Simulation summary

At the r²SCAN+rVV10//rev-vdW-DF2 level, H2* → 2 H* on Mo(111) (remark: not checked against measurements) shows a reaction energy at infinite separation of the adsorbed species of -1.05 eV. According to RPBE//rev-vdW-DF2, the reaction CHOH* → HCO* + H* on Ni-terminated δ-Ni2Si(100) (axes b < a < c) (remark: not checked against measurements) has a reaction energy at infinite separation of the adsorbed species of -0.40 eV. At the rev-vdW-DF2 level, CHCHNH(a) → CHCHN(a) + H(a) on the Si-terminated (111) face of NiSi2 (remark: not checked against measurements) shows a reaction energy at infinite separation of the adsorbed species of 0.59 eV. According to RPBE//rev-vdW-DF2, the reaction Rh(C2H4)2(acac)* → Rh(C2H4)(acac)* + C2H4* on Rh(211) (acac: acetylacetonate) (remark: this method puts whole depositions too far uphill) has a reaction energy at infinite separation of the adsorbed species of -1.40 eV. At the rev-vdW-DF2//r²SCAN+rVV10 level, the reaction O-H* + O-WCl4* → (O)2WCl3* + HCl (later ligand exchange; following O-H* + WCl5 → O-WCl4* + HCl; the grafted W is bonded to one O and one OH of the surface) on amorphous SiO2 with 4.1 OH per nm² (1.45 nm² cell) (remark: not checked against measurements; one patch of a glass that a learned potential made) shows a ΔE_rxn (separated products) of 0.98 eV, a reaction energy to separated products at the most favorable site found of 0.82 eV, a reaction energy to the adsorbed products, before desorption of 0.60 eV and a product desorption energy of 0.38 eV. According to HSE06-D3(BJ)//r²SCAN+rVV10, the reaction AsH2C(CH3)3(g) → AsHC(CH3)3* + H* (dissociative adsorption; AsHC(CH3)3 goes to the Si atom and H to the Ge atom) at neighbouring atoms of two dimers in one row (bare Si and bare Ge) on 2×1 reconstruction of the clean Si(001) surface (cell cross-section 2.36 nm² parallel to the surface) (remark: not checked against measurements; a state with two lone dangling bonds may have a lower, spin-polarized form) has an E_rxn (product vs. separated reactants) of -2.13 eV. According to r²SCAN+rVV10, the etch step *RuOF2 + *F → RuOF3(g) (the Ru is an adatom, and takes F from the terrace) on Ru(0001) with 4.0×10¹⁴ F/cm² on its terrace (simulation cell with a 1.01 nm² cross-section parallel to the surface) (remark: not checked against measurements; other bonds change too) has a reaction energy to the adsorbed products, before desorption of 0.10 eV. At the r²SCAN+rVV10//rev-vdW-DF2 level, the Ir(111) surface reaction between an adsorbed hfac ligand and N2H4* that produces H(hfac)* and NH2NH* (Hhfac: hexafluoroacetylacetone (enol), hfac: hexafluoroacetylacetonate) (remark: not checked against measurements) shows a reaction energy at infinite separation of the adsorbed species of -0.37 eV. At the HSE06-D3(BJ)//r²SCAN+rVV10 level, the etch step (*N)3Si(NH2) + HF(g) + HF(g) → (*N)2SiF(NH2) + *NH + HF(g) (HF breaking the Si-N back bond, with a second HF as the proton's relay) on amorphous Si3N4 with 4.3 NH2 and 4.3 NH per nm² (1.16 nm² cell, Si site starting with 1.73, 1.73, 1.79 and 1.79 Å bonds to N) (remark: not checked against measurements; its edge-sharing tetrahedra may be unusually reactive; one patch of a glass that a learned potential made; one site of one small amorphous model; the surface is metastable, as it has a lower form) shows a net reaction energy including product desorption, relative to the separated reactants of -1.86 eV, a reaction energy from the separated reactants to the adsorbed products, before desorption of -2.63 eV and an E_des of the gaseous product of 0.77 eV. According to r²SCAN+rVV10//rev-vdW-DF2, SiF2I(a) → SiFI(a) + F(a) on the Si-terminated (110) face of Mo3Si (remark: not checked against measurements) has a reaction energy at infinite separation of the adsorbed species of 0.47 eV. According to r²SCAN+rVV10, the reaction [C2H5O]* + MoOCl4 → Cl* + [C2H5O]MoOCl3 at a full inhibitor layer of ethanol (bound by EtOH → C2H5O* + ½ H2; 6.7 per nm²), less one molecule per cell, on clean TiN(100) surface (cell footprint 1.78 nm²) (remark: not checked against measurements) has an energy of the separated products relative to the separated reactants of -0.19 eV. According to RPBE//rev-vdW-DF2, the reaction MoF* → Mo* + F* on Mo/N-terminated β-Mo2N(001) (remark: this method puts whole depositions too far uphill) has a reaction energy at infinite separation of the adsorbed species of 0.84 eV. According to r²SCAN+rVV10, the reaction N-H* + HfCpCl3 → N-Hf(C5H5)Cl2* + HCl (HfCpCl3 = trichloro(cyclopentadienyl)hafnium) on AlN(0001) with 75% of the surface Al atoms bearing NH2 and 25% bearing NH3 (cell footprint 1.00 nm²) (remark: not checked against measurements; the polar slab has an unscreened field) has an energy of the separated products relative to the separated reactants of 0.12 eV. According to rev-vdW-DF2 on r²SCAN+rVV10 geometries, the reaction Si-Si + HF → Si-F + H-Si of one molecule with one Si-Si bond in silicon-rich amorphous SiN:H network in which H makes up 13% of the atoms (Si52N56H16 cell) (representative site, bond length 2.33 Å, first shell of attacked Si: 3 N + 1 Si, first shell of leaving Si: 2 N + 2 Si at 102°, 111°, 134° to the bond) (remark: the same calculation in r2SCAN+rVV10 missed its lab check on reaction energies; the glass is a bond-switching model) has an energy of reaction from the separated gas molecule and glass, negative when energetically favored of -0.97 eV. According to rev-vdW-DF2, the reaction C2H2* → 2 CH* on Si-terminated C54-TiSi2(111) (remark: not checked against measurements) has a reaction energy at infinite separation of the adsorbed species of 0.17 eV. At the rev-vdW-DF2 level, dissociation of adsorbed CH2N into CH2* and N* on Si-terminated t-WSi2(112) (tetragonal) (remark: not checked against measurements; the surface itself rearranges) shows a reaction energy at infinite separation of the adsorbed species of -0.44 eV. According to r²SCAN+rVV10, the etch step (*Si)2(*SiBr)SiBr → (*Si)2SiBr2 + *Si (Br moving from its neighbour; once the site has reacted with 1 Br2) on dimer-reconstructed clean (100) surface of silicon, p(2×2) with buckled dimers (simulation cell with a 1.18 nm² cross-section parallel to the surface) (remark: not checked against measurements; other bonds change too) has a reaction energy (to the product, at the best site found) of 2.45 eV. According to r²SCAN+rVV10, the reaction O-H* + SiMe3(NMe2) → O-SiMe3* + HNMe2 (SiMe3(NMe2) = (dimethylamino)trimethylsilane) on amorphous Al2O3 with 7.2 OH per nm² (1.11 nm² cell) (remark: not checked against measurements; one patch of a glass that a learned potential made; the gaseous product is hardly bound there; the slab has a lower form) has an energy of the adsorbed products relative to the separated reactants of -0.45 eV. According to r²SCAN+rVV10, the reaction O-H* + Ru(tmm)(CO)3 → O-Ru(CO)3(tmm·H)* (Ru(tmm)(CO)3 = tricarbonyl(trimethylenemethane)ruthenium) at a full inhibitor layer of acetic acid (bound by AcOH + OH* → C2H3O2* + H2O; 6.7 per nm²), less one molecule per cell, on a-HfO2 with a surface OH coverage of 6.7 per nm² (cell footprint 1.19 nm²) (remark: not checked against measurements; a surface atom is drawn up, over an unknown barrier; one patch of a glass that a learned potential made) has an energy of the adsorbed products relative to the separated reactants of 0.50 eV. According to rev-vdW-DF2, the reaction Ti(C2H5)Cl3* → TiCl3* + C2H5* on Al-terminated γ-TiAl(110) (remark: this method puts whole depositions too far uphill) has a reaction energy at infinite separation of the adsorbed species of 0.40 eV. At the PBE0-D3(BJ) on r²SCAN+rVV10 geometries level, the reaction Si-N + H2 → Si-H + H-N of one molecule with one Si-N bond in amorphous SiN:H network in which H makes up 20% of the atoms (Si44N62H26 cell) (for cleavage of one 1.88 Å bond selected for a low transition-state energy, where the attacked Si has 4 N neighbors and the departing N has 3 Si neighbors, with angles of 119° and 129° to the bond at that N) (remark: the same calculation in r2SCAN+rVV10 missed its lab check on reaction energies; the glass is a bond-switching model; counted from a lower form of the glass) shows an energy of reaction from the separated gas molecule and glass, negative when energetically favored of -0.90 eV. According to r²SCAN+rVV10, the reaction Mo(NMe2)4 → C8H23MoN4* + H* (by C-H scission; Mo(NMe2)4 = tetrakis(dimethylamido)molybdenum) on Co (0001), bare (cell footprint 0.84 nm²) (remark: not checked against measurements) has an E(adsorbed products) − E(separated reactants), with the surface annealed of -3.29 eV. At the rev-vdW-DF2//r²SCAN+rVV10 level, the reaction Cl* + H* → HCl(g) (recombinative desorption) at neighbouring atoms of two dimers in one row (Si-Cl and Si-H) on Si(001)-(2×1) with H on the surrounding sites and one As atom in the nearest non-bonded equivalent top-layer site (As without H, 2.36 nm² supercell) (remark: not checked against measurements) shows a ΔE_rxn (separated products) of 3.09 eV, a reaction energy to the adsorbed products, before desorption of 2.84 eV and a product desorption energy of 0.25 eV. According to RPBE//rev-vdW-DF2, the reaction AlH2* → AlH* + H* on Al/Sc-terminated Al3Sc(111) (remark: this method puts whole depositions too far uphill) has a reaction energy at infinite separation of the adsorbed species of -0.10 eV. According to rev-vdW-DF2//r²SCAN+rVV10, the reaction O-H* + Ru(acac)3 → O-Ru(acac)2* + Hacac (Ru(acac)3 = tris(acetylacetonato)ruthenium) on amorphous MoO3 with 4.1 × 10¹⁴ OH/cm² (model of Mo native oxide) (cell footprint 1.46 nm²) (remark: not checked against measurements; one patch of a glass that a learned potential made) has an energy of the separated products relative to the separated reactants of -1.03 eV. At the r²SCAN+rVV10//rev-vdW-DF2 level, CH3CH2CH2C* → CH3CH2CHC* + H* on Si-terminated TiSi(210) (b < c < a) (remark: not checked against measurements) shows a reaction energy at infinite separation of the adsorbed species of 0.33 eV. According to rev-vdW-DF2//r²SCAN+rVV10, the reaction CH3S* → CH3* + S* at a full inhibitor layer of methanethiol (bound by MeSH → CH3S* + ½ H2; 6.1 per nm²) on Cu (111), bare (cell footprint 1.48 nm²) (remark: r2SCAN+rVV10 missed its lab check on layers' densities and losses; other bonds change too; the products may lie far above their lowest places) has a reaction energy with products adsorbed of 0.56 eV. According to rev-vdW-DF2, the SiCl* ⟶ Cl* + Si* dissociation on the Si-terminated (111) facet of CoSi2 (remark: not checked against measurements) has a reaction energy at infinite separation of the adsorbed species of 0.26 eV. At the rev-vdW-DF2 level, the reaction SiHN(C(CH3)(NCH3))(CH3)* → Me-amd* + SiH* on Co/Si-terminated CoSi(100) (Me-amd: N,N'-dimethylacetamidinate) (remark: not checked against measurements) shows a reaction energy at infinite separation of the adsorbed species of -0.22 eV. According to rev-vdW-DF2, the reaction RuI* → Ru* + I* on Ru/Si-terminated CsCl-type RuSi(110) (remark: this method puts whole depositions too far uphill) has a reaction energy at infinite separation of the adsorbed species of 0.35 eV. According to optB88-vdW//rev-vdW-DF2, the reaction Ni(C2H5)Cl* → NiCl* + C2H5* on Al/Ni-terminated NiAl(110) (remark: this method puts whole depositions too far uphill) has a reaction energy at infinite separation of the adsorbed species of 0.41 eV. At the RPBE//rev-vdW-DF2 level, the reaction Al(C2H5)I* → Al(C2H5)* + I* on Al-terminated θ-CuAl2(001) (remark: this method puts whole depositions too far uphill) shows a reaction energy at infinite separation of the adsorbed species of 0.18 eV.